When the band of the antisymmetric C-H stretch of CH3 bonded to Si (6 modes per cell) at the reacting site before the step O-SiMe3* + ZrCp(NMe2)3 → O-Zr(C5H5)(NMe2)2* + SiMe3(NMe2) (earlier: SiMe3(NMe2) binds at O-H and loses NMe2 as HNMe2) on (101)-oriented alpha-cristobalite SiO2 with 4.9 Q3 Si-OH surface sites per nm² (A_cell = 1.6 nm²) is calculated with DFT-PBEsol, the average interatomic distance in the bonds that stretch is 1.104 Å.
We ran DFT-PBEsol on the band of the N-H stretch of hydrogen-bonded NH2 bonded to Si (the higher in wavenumber of 2 such; one mode per cell) at the reacting site before the step N-Hf(NH2)(NMe2)2* + NH3 → N-Hf(NH2)2(NMe2)* + HNMe2 (earlier: Hf(NMe2)4 binds at N-H and loses NMe2 as HNMe2, then NH3 replaces the grafted group's NMe2 with NH2, releasing HNMe2) on β-Si3N4(0001) with 6.0 NH2 and 6.0 NH per nm² (1.5 nm² cell) and found that its average interatomic distance in the bonds that stretch is 1.024 Å.
When the band of the antisymmetric C-H stretch of CH3 bonded to three Mo (the higher in wavenumber of 2 such; one mode per cell) at the reacting site after the step NMe2* → NMe* + CH3* (earlier: NMe2 is adsorbed alone) on bare Mo(110) (1.1 nm² cell) is calculated with DFT-PBEsol (remark: the product may have lower forms), the average interatomic distance in the bonds that stretch is 1.130 Å.
When the band of the symmetric C-H stretch of CH2 bonded to C and O (3 modes per cell) at the reacting site after the step O-H* + Si(OEt)4 → O-Si(OEt)3* + EtOH on amorphous InGaZnO4 slab bearing 6.9 OH per square nanometer of surface (A_cell = 1.2 nm²) is calculated with rev-vdW-DF2 (remark: one small patch, and a learned potential made the glass; the product may have lower forms), the average interatomic distance in the bonds that stretch is 1.105 Å.
When the band of the Si-H stretch of SiH bonded to three Si (one mode per cell) beside the reacting site before the step SbH3(g) → SbH2* + H* (at two bonded surface atoms (bare Si and bare Si)) on otherwise H-saturated Si(110) surface (A_cell = 1.3 nm²) is calculated with r2SCAN+rVV10, the average interatomic distance in the bonds that stretch is 1.493 Å and the axial component of the bond's Cartesian interatomic force constant is 16.0 eV/Å².
When the band of the antisymmetric Hf-O stretch of O bonded to three Hf (the 3rd highest in wavenumber of 3 such; one mode per cell) at the reacting site before the step O-H* + (O)2HfCl2* → (O)3HfCl* + HCl (earlier: HfCl4 binds at O-H and loses Cl as HCl, then the grafted group loses Cl as HCl to another O-H; one surface proton had also moved) on HfO2(001) (monoclinic, hydroxylated, 7.6 bridging OH/nm²) (A_cell = 1.1 nm²) is calculated with r2SCAN+rVV10, the average interatomic distance in the bonds that stretch is 1.997 Å and the axial component of the bond's Cartesian interatomic force constant is 13.6 eV/Å².
We ran rev-vdW-DF2 on the band of the antisymmetric Ga-N stretch of NH bonded to three Ga (mixed with the Ga-O stretch of OH bonded to Ga; 11 modes per cell) on GaN(10-10), with one OH on each top Ga and one H on each top N (1.0 nm² cell) and found that its average interatomic distance in the bonds that stretch is 1.951 Å.
We ran rev-vdW-DF2 on the band of the Ge-H stretch of GeH bonded to three Ge (3 modes per cell) at the reacting site after the step BH3(g) → BH2* + H* (at two bonded surface atoms (bare Ge and bare Ge)) on otherwise H-saturated Ge(110) surface (A_cell = 1.4 nm²) (remark: the product may have lower forms) and found that its average interatomic distance in the bonds that stretch is 1.556 Å.
When the band of the O-H stretch of OH bonded to three Ti (4 modes per cell) on TiN(111), with a full layer of O in the places of the next N, and H on one O in three (0.9 nm² cell) is calculated with DFT-PBEsol (remark: an idealized termination), the average interatomic distance in the bonds that stretch is 0.972 Å.
We ran DFT-PBEsol on the band of the antisymmetric Ru-C stretch of CH bonded to two C and Ru (mixed with the skeletal bend at Ru bonded to 10 C; skeletal bend at C bonded to three C and Ru; the higher in wavenumber of 2 such; one mode per cell) at the reacting site after the step Ru(EtCp)2 → C14H17Ru* + H* (Ru(EtCp)2 dissociates at a C-H bond of an ethyl's CH3) on Ir(111) covered by a quarter monolayer of fcc-hollow O in a (2×2) structure (A_cell = 1.0 nm²) (remark: the product may have lower forms) and found that its average interatomic distance in the bonds that stretch is 2.177 Å.
We ran r2SCAN+rVV10 on the band of the symmetric Si-C stretch of CH3 bonded to Si (one mode per cell) at the reacting site before the step O-H* + O-SiMe2(NMe2)* → (O)2SiMe2* + HNMe2 (earlier: SiMe2(NMe2)2 binds at O-H and loses NMe2 as HNMe2) on hydroxyl-covered (0001) face of alpha-Al2O3 with 15.3 bridged OH groups/nm² (A_cell = 1.4 nm²) and found that its average interatomic distance in the bonds that stretch is 1.873 Å, its axial component of the bond's Cartesian interatomic force constant is 14.3 eV/Å² and its weight of the assigned motion in the band is 58 %.